Simulation summary

With HSE, we obtain for TiSi2N4 in P6_3/mmc, no. 194 a total magnetic moment per atom of 0.00 Bohr magnetons per atom.
With r²SCAN, we obtain for 2H-LiTaS2 in P63/mmc a total magnetic moment per atom of 0.00 Bohr magnetons per atom.